Computed values

Hf2MoFe5B2 in P4/mbm by r²SCAN → shortest Fe–B distance 2.10 Å, shortest Mo–Fe distance 2.51 Å, shortest Hf–B distance 2.57 Å